Calculated properties

Cs$_2$KLaH$_6$ [Fm$\bar{3}$m, cubic] / DFT-HSE06 / calculated E$_g$^dir: 3.34 eV / mass per unit volume: 2.99 g/cm3 / formation energy with respect to competing phases: 120 meV/atom
hafnium(IV) nitride [Pnma, orthorhombic] / DFT-r2SCAN / mass per unit volume: 11.60 g/cm3 / formation energy with respect to competing phases: -85 meV/atom / E$_{coh}$: 7.34 eV/atom; vs measured: Hf3N4 (cubic (c-Hf3N4), I-43d): density = 13.06 g/cm³
SmAgS2 [I41md] / DFT-r2SCAN / enthalpy of formation: -1.5 eV/atom
UW$_4$Te$_{11}$O$_{48}$ [P$\bar{1}$, triclinic] / r2SCANh / magnetic moment: 0.0 Bohr magnetons per atom
MgZn$_2$S$_3$ [Cmc2$_1$, orthorhombic] / DFT-HSE06 / atomic volume: 21 Å^3/atom
NaGdCd10O8S4 [P1] / HSEsol (remark: the magnetic order is undecided) / largest atomic magnetic moment: 6.83 μ_B / volume magnetization μ$_{0M}$: 0.18 T / energy of the lowest non-ferromagnetic order relative to the ferromagnetic state: 0.0 meV per magnetic atom
In$_7$HfV$_7$O$_{28}$(CO$_4$) [Cm, monoclinic] / r2SCANh / magnetic moment: 0.0 Bohr magnetons per atom
KCu$_2$SbSe$_4$ [I$\bar{4}$2m, tetragonal] / r2SCAN+rVV10 / atomic volume: 26 Å^3/atom
TiV4O12 [P213] / r2SCAN+U / atomic volume: 16 Å^3/atom
(001) CaGdPt$_2$ surface [P4/mmm, tetragonal] / DFT-r2SCAN / electron work function: 2.1 eV
Al [P4132] / DFT-r2SCAN / enthalpy of formation: 0.1 eV/atom
CsBiMgTeO6 [P312] / DFT-HSE06 / calculated E$_g$^dir: 4.18 eV